Crystal & Symmetry & System & Functional & Density of electronic states g(E) within roughly 0.2 eV on either side of the Fermi level [states/eV per atom] \\
\hline
SnNb2S6 & C2/m & two-dimensional structure, 1L nanosheet & DFT-LDA & 0.257 \\
Sn & - & (111)-oriented film, around 8 angstroms thick, outermost tin swapped out for germanium & DFT-LDA & 0.366 \\
Ti3CN2 (10-10) & P-3m1 & film 7.9 angstroms in thickness & DFT (PBEsol) & 0.411 \\
TaNi3 (100) & Pmmn & film 6.3 angstroms in thickness & vdW-DF-cx & 0.436 \\